| formula | space group | functional | cell parameter a [Å] | unit-cell parameter c [Å] |
|---|---|---|---|---|
| rhombohedral CaSSeY | R3m, #160 | r2SCAN meta-GGA | 4.012 | 20.03 |